Within HSE06 hybrid DFT, the In-Al pair (In_Si–Al_Si) in silicon (charge -1, spin 1/2, about C3v symmetry, nucleus: In with 3 Si at 2.52 Å and 1 Al at 2.71 Å, part of the defect, 2.71 Å from the atom with the most spin) is found to have a Voronoi atomic spin population ρ of 0.255 electrons, a s contribution to the site's PAW-sphere spin magnetisation of 0.013 electrons, a p-orbital spin population in the atom's PAW sphere of 0.265 electrons and a d-orbital spin population in the atom's PAW sphere of 0.016 electrons.